Calculated properties

monolayer α-In$_2$Se$_3$ (tetrahedral side down) atop monolayer α-In$_2$Se$_3$ (tetrahedral side up) in the AcBbA BcCaB arrangement (stacking written from the bottom layer up, anion sites capitalized, field D/ε0 applied normal to the layers, positive toward the top, no relaxation in the field, top vacuum referenced to bottom vacuum after subtracting the applied potential ramp) was studied in HSE06 on r²SCAN+rVV10 geometries (remark: not checked against measurements), where its electrostatic potential jump at a displacement field of -2 V/nm equals -3338.4 mV, its electrostatic potential jump at a displacement field of 0 V/nm equals 1.3 mV and its electrostatic potential jump at a displacement field of 2 V/nm equals 3340.9 mV.
Within PBEsol, a CuInP2S6-type monolayer of CuInP2S6 in its polar form (the polar form is taken with its dipole pointing up, in an applied vertical field D/ε0, positive upward, atoms held fixed, steps are vacuum above minus below, without the applied field's own drop) (remark: not checked against measurements) is found to have an electrostatic potential jump at a displacement field of -2 V/nm of -617.6 mV, an electrostatic potential jump at a displacement field of -1 V/nm of -100.8 mV, an electrostatic potential jump at a displacement field of -0.4 V/nm of 209.3 mV, an electrostatic potential jump at a displacement field of 0 V/nm of 416.0 mV, an electrostatic potential jump at a displacement field of 0.4 V/nm of 622.6 mV and an electrostatic potential jump at a displacement field of 1 V/nm of 932.6 mV.
Within r²SCAN+rVV10, bilayer H-MoTe$_2$ with 3R-type AbA BcB stacking (stacking written from the bottom layer up, anion sites capitalized, field D/ε0 applied normal to the layers, positive toward the top, no relaxation in the field, top vacuum referenced to bottom vacuum after subtracting the applied potential ramp) (remark: not checked against measurements) is found to have an electrostatic potential jump at a displacement field of -2 V/nm of -2564.7 mV, an electrostatic potential jump at a displacement field of -1 V/nm of -1308.0 mV, an electrostatic potential jump at a displacement field of -0.4 V/nm of -554.4 mV, an electrostatic potential jump at a displacement field of 0 V/nm of -51.7 mV, an electrostatic potential jump at a displacement field of 0.4 V/nm of 450.8 mV and an electrostatic potential jump at a displacement field of 1 V/nm of 1204.5 mV.
a 3-layer stack of InSe in AbbA BccB AbbA stacking (stacking written from the bottom layer up, anion sites capitalized, field D/ε0 applied normal to the layers, positive toward the top, no relaxation in the field, top vacuum referenced to bottom vacuum after subtracting the applied potential ramp) was studied in rev-vdW-DF2 (remark: not checked against measurements), where its electrostatic potential jump at a displacement field of -2 V/nm equals -4482.0 mV, its electrostatic potential jump at a displacement field of -1 V/nm equals -2240.1 mV, its electrostatic potential jump at a displacement field of -0.4 V/nm equals -896.0 mV, its electrostatic potential jump at a displacement field of 0 V/nm equals 0.0 mV, its electrostatic potential jump at a displacement field of 0.4 V/nm equals 896.0 mV and its electrostatic potential jump at a displacement field of 1 V/nm equals 2240.0 mV.
Within LDA, a 4-layer stack of BN in Ab Bc Ca Ab stacking (sites lettered from the bottom, anions in capitals, in an applied vertical field D/ε0, positive upward, atoms held fixed, steps are vacuum above minus below, without the applied field's own drop) (remark: not checked against measurements) is found to have an electrostatic potential jump at a displacement field of -2 V/nm of -1217.9 mV, an electrostatic potential jump at a displacement field of -1 V/nm of -386.1 mV, an electrostatic potential jump at a displacement field of -0.4 V/nm of 113.0 mV, an electrostatic potential jump at a displacement field of 0 V/nm of 446.1 mV, an electrostatic potential jump at a displacement field of 0.4 V/nm of 779.2 mV and an electrostatic potential jump at a displacement field of 1 V/nm of 1279.2 mV.